pristine TiN(100), reaction AlHMe2 → C2H6Al* + H* (by C-H scission, on the surface's metal atoms; AlHMe2 = hydridodimethylaluminium) at a full inhibitor layer of butanethiol (bound by BuSH → C4H9S* + ½ H2; 5.6 per nm²), less one molecule per cell,, 1.78 nm² cell, gas at 10 Pa
functional: transition-state theory on optB88-vdW//r²SCAN+rVV10
remark: not checked against measurements; from a constrained structure, not a true saddle; other bonds change too; the inhibitors move aside, over an unknown barrier; the reference layer relaxed to a lower form; with estimated vibrations
log10 of the backward rate constant (s⁻¹) at 250 °C: 11.0

bare Cu(111) slab, reaction MoO2(acac)2 → C10H13MoO6* + H* (by C-H scission; MoO2(acac)2 = bis(acetylacetonato)dioxomolybdenum), 1.48 nm² cell
functional: RPBE//r²SCAN+rVV10
remark: r2SCAN+rVV10 missed its lab check on barriers; from a constrained structure, not a true saddle
activation energy E_a referenced to the adsorbed state: 1.51 eV
transition-state energy relative to the separated reactants: 2.34 eV

bare W(110) slab, reaction [C6H5N]H* + AlMe2(OiPr) → [C6H5N]AlMe(OiPr)* + CH4 (AlMe2(OiPr) = isopropoxodimethylaluminium) at a full inhibitor layer of aniline (bound by aniline → C6H6N* + ½ H2; 2.7 per nm²), 1.48 nm² cell, gas at 10 Pa
functional: transition-state theory on optB88-vdW//r²SCAN+rVV10
remark: not checked against measurements; with estimated vibrations
E_a(from adsorbed state, 250 °C) in the Arrhenius rate law: 1.30 eV
log10 of the rate constant from the adsorbed state in s⁻¹ at 250 °C: 0.6
log10 of the backward rate constant (s⁻¹) at 250 °C: -1.4
lg(k_des/s⁻¹) for gaseous product desorption, T = 250 °C: 12.5
log10 of the reaction probability per surface collision at 250 °C: -6.7

GaN(0001) fully covered by OH and H₂O in a 3:1 ratio, one per top Ga site, MoCl5 adsorbed, 1.05 nm² cell
functional: r²SCAN+rVV10
remark: a lower, reacted state exists; includes a surface proton's move; the polar slab has an unscreened field; the slab has a lower form
minimum Mo(molecule)–O(surface) distance: 1.83 Å
minimum Cl(molecule)–H(surface) distance: 1.94 Å
adsorption-induced elongation of the molecule's longest-stretched Mo-Cl bond: 10 %
net charge of the adsorbed molecule by Bader charge analysis: -0.41 e

amorphous HfO2 with 6.7 OH per nm², carrying the product of O-H* + Ru(PhEt)(Et-chd) → O-Ru(PhEt)(Et-chd·H)*, reaction Ru(PhEt)(Et-chd·H)* + H2 → Ru(Et-chd·H)(H2)* + PhEt (with further changes of bonds), 1.19 nm² cell, gas at 10 Pa
functional: transition-state theory on r²SCAN+rVV10
remark: not checked against measurements; a lower path may exist; one patch of a glass that a learned potential made; other bonds change too; the precursor's own reaction is doubtful; the saddle covers only part of the step; with estimated vibrations
log10 of net reaction events per site per second at 150 °C, disregarding competing reactions: -11.1
log10 of net reaction events per site per second at 250 °C, disregarding competing reactions: -8.4
log10 of net reaction events per site per second at 350 °C, disregarding competing reactions: -6.6
log10 of net reaction events per site per second at 450 °C, disregarding competing reactions: -5.3

amorphous MoO₃, OH coverage 4.1 nm⁻² (native MoOx model), MoCl5 adsorbed on a full inhibitor layer of bis(dimethylamino)dimethylsilane (bound by SiMe2(NMe2)2 + H* → SiC4H12N* + C2H7N; 2.0 per nm²), less one molecule per cell,, 1.46 nm² cell
functional: transition-state theory on r²SCAN+rVV10
remark: not checked against measurements; it binds more strongly between the inhibitors; one patch of a glass that a learned potential made; rates may be too high at low temperature; with estimated vibrations
Arrhenius E_des for intact molecular desorption at 400 °C: 1.38 eV
log10 of the frequency factor for molecular desorption in s⁻¹ at 400 °C: 17.3
log10(k_des/s⁻¹) for molecular desorption at 250 °C: 4.0
log10(k_des/s⁻¹) for molecular desorption at 400 °C: 7.0
log10(k_des/s⁻¹) for molecular desorption at 550 °C: 8.8

OH-terminated amorphous Ta₂O₅ (4.7 OH nm⁻²), reaction C2H5O* + H2O → EtOH + OH* at a full inhibitor layer of ethanol (bound by EtOH + OH* → C2H5O* + H2O; 4.7 per nm²), 1.27 nm² cell
functional: optB88-vdW//r²SCAN+rVV10
remark: r2SCAN+rVV10 missed its lab check on layers' densities and losses; one patch of a glass that a learned potential made; the slab has a lower form
activation energy E_a referenced to the adsorbed state: 0.66 eV
transition-state energy relative to the separated reactants: -0.01 eV
adsorbed-product state energy with respect to the isolated reactants: -0.26 eV
ΔE_r for non-interacting reactants going to non-interacting products: 0.42 eV
by-product desorption energy: 0.68 eV

disordered RuO2 layer on Ru(0001), with 3.8 OH per nm² (a model of ruthenium's native oxide), reaction [C4H9S]* + MoCl5 → Cl* + [C4H9S]MoCl4 at a full inhibitor layer of butanethiol (bound by BuSH + OH* → C4H9S* + H2O; 3.8 per nm²), less one molecule per cell,, 1.57 nm² cell
functional: rev-vdW-DF2//r²SCAN+rVV10
remark: not checked against measurements; from a constrained structure, not a true saddle; its electronic state is in doubt; one patch of a glass that a learned potential made; the reference layer relaxed to a lower form
transition-state energy relative to the separated reactants: -0.75 eV